formula, symmetry, functional, remark, result
AlB5N6, Amm2, DFT-LDA, -, calculated band gap 2.26 eV
Mn3SeO6, R-3, CHGNet 0.3.0 (machine-learned potential), without LO-TO splitting, top optical phonon 558 cm-1